r2SCAN meta-GGA gives Sc5InN6 (Cmmm) (-1% biaxial strain in the (100) plane) (remark: doubtful) an orientationally averaged effective hole mass (harmonic average) of 0.388 m_e.

DFT-LDA gives a sheet of In2TeSe (remark: doubtful) an ionisation energy of 5.6 eV.